{"compound": "As_Si at the (110) twin boundary of MnP-type NiSi", "system": "solute on the Si site 1.0 Å away from the interface plane, boundary area of 0.68 nm² per solute atom", "method": "r2SCAN meta-GGA", "remark": "not checked against measurements", "energy of the segregated solute minus that of the solute on a substitutional site in bulk NiSi [eV]": 0.05}